Compound & Space group & Case & Method & Calculated gap between the highest occupied and lowest unoccupied levels [eV] \\
\hline
SnSi$_6$ & R3m & Ga-for-Si substitution ($\mathrm{Ga_{Si}}$) (site 7 of 12), with 2.08% gallium & LDA & 0.000 \\
WMnCu$_6$Se$_8$ & P$\bar{4}$m2 & - & BEEF-vdW & 0.000 \\